Calculations on BiTmPo3 (space group R3m, #160) with optB86b-vdW yield a density of 9.33 g/cm³ and an energy above competing phases of 14 meV/atom.